We ran r2SCAN meta-GGA on Sr3Ge2Si2 [Immm] and found that its elastic constant (C44) is 30.1 GPa, its elastic constant (C55) is 28.9 GPa and its elastic constant (C66) is 44.7 GPa.
When Ir2CuAl8 [Immm] is calculated with r2SCAN meta-GGA, the elastic constant (C11) is 267 GPa, the elastic constant (C12) is 75.7 GPa, the elastic constant (C13) is 132 GPa, the elastic constant (C22) is 194 GPa, the elastic constant (C23) is 93.1 GPa and the elastic constant (C33) is 244 GPa.
We ran r2SCAN meta-GGA on Pd$_{2}$In$_{2}$Al [P$\bar{3}$m1, No. 164] and found that its elastic constant (C11) is 173 GPa, its elastic constant (C12) is 95.2 GPa, its elastic constant (C13) is 76.4 GPa, its elastic constant (C33) is 218 GPa, its elastic constant (C44) is 58.9 GPa and its elastic constant (C14) is -2.3 GPa.
We ran r2SCAN meta-GGA on Gd$_{3}$Y$_{13}$O$_{24}$ [C2, No. 5] and found that its elastic constant (C46) is -0.1 GPa.
When chervetite (Pb$_{2}$V$_{2}$O$_{7}$) is calculated with r2SCAN meta-GGA, the elastic constant (C44) is 16.2 GPa, the elastic constant (C55) is 16.9 GPa, the elastic constant (C66) is 13.1 GPa, the elastic constant (C15) is -3.5 GPa, the elastic constant (C25) is 5.4 GPa and the elastic constant (C35) is 14.3 GPa.
We ran r2SCAN meta-GGA on La$_{2}$Rh$_{4}$IrB$_{4}$ [Fmmm, No. 69] and found that its elastic constant (C44) is 81.0 GPa, its elastic constant (C55) is 97.4 GPa and its elastic constant (C66) is 89.8 GPa.
When Tm$_{2}$Te$_{5}$O$_{13}$ [P$\bar{1}$, No. 2] is calculated with r²SCAN+rVV10, the elastic constant (C24) is 4.5 GPa, the elastic constant (C25) is -0.8 GPa, the elastic constant (C26) is -10.4 GPa, the elastic constant (C34) is -6.0 GPa, the elastic constant (C35) is 7.9 GPa and the elastic constant (C36) is 4.9 GPa.
When AgCd$_{2}$GaSe$_{2}$S$_{2}$ [Cm, No. 8] is calculated with r²SCAN+rVV10, the elastic constant (C11) is 75.0 GPa, the elastic constant (C12) is 35.2 GPa, the elastic constant (C13) is 43.7 GPa, the elastic constant (C22) is 73.8 GPa, the elastic constant (C23) is 44.9 GPa and the elastic constant (C33) is 77.0 GPa.
We ran r²SCAN+U on double perovskite Mn$_{2}$CrSbO$_{6}$ and found that its elastic constant (C11) is 310 GPa, its elastic constant (C12) is 152 GPa, its elastic constant (C13) is 112 GPa, its elastic constant (C22) is 350 GPa, its elastic constant (C23) is 117 GPa and its elastic constant (C33) is 326 GPa.
We ran r2SCAN meta-GGA on Ti$_{9}$SnO$_{20}$ [C2/m, No. 12] and found that its elastic constant (C46) is 32.9 GPa.
We ran r²SCAN+rVV10 on C$_{12}$H$_{8}$CuN$_{10}$ [P2$_{1}$/c, No. 14] and found that its elastic constant (C46) is 3.6 GPa.
When PrNi$_{4}$Cd [F$\bar{4}$3m, No. 216] is calculated with r2SCAN meta-GGA, the elastic constant (C11) is 195 GPa, the elastic constant (C12) is 103 GPa and the elastic constant (C44) is 61.4 GPa.